MgO (magnesium oxide) (Fm-3m, cubic), fluorine replacing oxygen next to gallium replacing magnesium (F_{O}–Ga_{Mg}), charge +1, spin 1/2, about C4v symmetry, nucleus: O with 6 Mg at 2.07 to 2.14 Å, 3.67 Å from the atom with the most spin, mean of 4 alike by DD-PBE0 on HSE06 geometries (remark: this charge is never the stable one) => ¹⁷O hyperfine coupling (Axx + Ayy + Azz)/3 -4.35 MHz, anisotropic part b of the ¹⁷O hyperfine interaction (A∥ = a_iso + 2b) -0.52 MHz, nuclear quadrupole coupling constant of ¹⁷O -0.32 MHz, integrated spin magnetization in the atom's Voronoi volume 0.003 electrons